formula & symmetry & theory & atomic volume [Å3/atom] \\
\hline
rhombohedral Sc₃O & No. 167 & r²SCAN & 17.8 \\
monoclinic W₂AlC & No. 8 & r2SCAN+SOC & 13.0 \\
In3AlPSb3 & R3m & r2SCAN+D3(BJ)-ATM & 30.8 \\
orthorhombic InGaAlAs₃ & No. 20 & GGA-PBEsol & 24.4 \\